Crystal	Symmetry	Functional	Remark	Result
tetragonal hafnium zirconium indium boride Hf$_2$ZrInB	P4/mmm	r2SCAN	metallic, and in good metals electrons carry most of the heat	Pugh ratio (K/G) 1.39; longitudinal speed of sound 5.07 km/s; transverse elastic wave velocity v$_t$ 3.07 km/s; Debye-averaged speed of sound 3.39 km/s; Debye temperature T$_D$ 375 K; κ$_{min}$ 0.86 W m-1 K-1
tetragonal intermetallic Zr$_3$Cu$_2$Zn	P4/mmm	r2SCAN	-	spontaneous magnetization 0.15 T; Fermi-level spin polarization -3 %
tetragonal intermetallic Nb$_5$Pt$_4$Cu	P4/mmm	r2SCAN	-	D(E$_F$) 0.60 per eV per atom
SnSbSe4	C2/m	r²SCAN+rVV10	-	elastic tensor component C$_{46}$ 2.0 GPa
trigonal Ti$_4$Al$_2$CN	P$\bar{3}$m1	r2SCAN	-	mean atoms-in-molecules (AIM) charge on Ti 1.41 e; mean atoms-in-molecules (AIM) charge on Al -0.84 e; mean atoms-in-molecules (AIM) charge on C -2.04 e; mean atoms-in-molecules (AIM) charge on N -1.90 e
Ac(SeO4)Cl	C2/m	r2SCAN	-	c-axis hole mass m$_h$,c 0.74 m0
orthorhombic magnesium tin antimonide MgSn$_2$Sb$_2$	Cmc2$_1$	r²SCAN+rVV10	-	ε″ (interband, 3 eV) 19; ε″ (interband, 5 eV) 4.4
orthorhombic barium palladium germanide BaPd$_5$Ge$_2$	Immm	r2SCAN	-	shear elastic modulus 38.2 GPa; modulus of elasticity 101 GPa; Poisson's ratio 0.32; density ρ 9.07 g/cm³; modulus of hydrostatic compression 94.3 GPa; universal anisotropy index A^U 0.51
Fr2NaCdF6	Fm-3m	r2SCAN	-	small-sphere absorption in water over the 400–700 nm range 11 μm²/μm³; small-sphere absorption in water over the 700–1350 nm range 3.2 μm²/μm³
orthorhombic zirconium cobalt boride ZrCoB$_4$	Pbam	r2SCAN	-	D(E$_F$) 0.31 per eV per atom
Rb3K2CuAs2	R-3m	r²SCAN+rVV10	-	mean atoms-in-molecules (AIM) charge on Rb 0.70 e; mean atoms-in-molecules (AIM) charge on K 0.72 e; mean atoms-in-molecules (AIM) charge on Cu -0.24 e; mean atoms-in-molecules (AIM) charge on As -1.64 e
monoclinic Ca(N$_3$)$_2$·2H$_2$O	P2$_1$/c	HSE06	-	theoretical minimum direct band gap 5.68 eV; theoretical band gap in the presence of spin-orbit coupling 5.62 eV
monoclinic lead manganese indium bromide PbMnInBr$_5$	C2/c	r²SCAN+U+rVV10	-	largest spin magnetic moment in an atom-centered sphere 4.43 Bohr magnetons
Li2S2	P42/mnm	r2SCAN	-	electric field gradient V$_{zz}$ at Li -0.019 ×10²¹ V/m²; electric field gradient asymmetry η at the lithium nucleus 0.00; Li quadrupolar coupling constant C$_Q$ (absolute value) 0.019 MHz; Li NQR frequency ν$_{NQR}$ (highest line) 0.009 MHz; electric field gradient V$_{zz}$ at S 28.3 ×10²¹ V/m²; electric field gradient asymmetry η at the sulfur nucleus 0.02
Y4RuCu	C2/c	r2SCAN	-	Y 4d contribution to N(E$_F$) in states per eV per Y atom 0.93; Ru 4d contribution to N(E$_F$) in states per eV per Ru atom 0.32; Cu 3d contribution to N(E$_F$) in states per eV per Cu atom 0.10
tetragonal intermetallic Mn$_2$Ni	I4$_1$/amd	r2SCAN	-	intraband plasma frequency 3.15 eV; rms Fermi velocity ⟨v_F²⟩^(1/2) 2.97 ×10⁵ m/s; ρλ 16.9 ×10⁻¹⁶ Ω m²; lowest Drude plasma frequency 1.91 eV; ω$_p$,max 3.62 eV; product of resistivity and electron mean free path along the most favourable axis 12.8 ×10⁻¹⁶ Ω m²